Task: estimate the DFT (LDA) result for tetragonal Al<sub>4</sub>AsO<sub>16</sub>P<sub>3</sub> (space group #82) (remark: doubtful).
Answer: directional harmonic mean hole mass ⟨1/m<sub>h</sub>*⟩⁻¹ 5.069 m_e

Q: What does DFT-r2SCAN give for trigonal Cd<sub>2</sub>Mg<sub>3</sub>Te<sub>6</sub>Zn (space group #157)?
A: The directional harmonic mean hole mass ⟨1/m<sub>h</sub>*⟩⁻¹ is 0.345 m_e and the energy of mixing ΔE<sub>mix</sub> (reference states: MgZnTe<sub>2</sub> and MgCdTe<sub>2</sub>, both in space group P3m1) is -3.684 meV atom⁻¹.

Task: estimate the DFT-PBE result for monoclinic AlIn<sub>3</sub>N<sub>6</sub>Sc<sub>2</sub> (space group #8) (remark: doubtful).
Answer: directional harmonic mean hole mass ⟨1/m<sub>h</sub>*⟩⁻¹ 0.997 m_e

Q: What does rSCAN give for a sheet of MoSeTe?
A: The directional harmonic mean hole mass ⟨1/m<sub>h</sub>*⟩⁻¹ is 0.753 m_e.